Simulation summary

Q: What does r2SCAN+rVV10 give for elpasolite Cs2NaPuCl6?
A: The formation energy is -2.42 eV/atom.
Experimentally, Cs2NaPuCl6 (Fm-3m) has a formation enthalpy of -548 kcal/mol (298 K).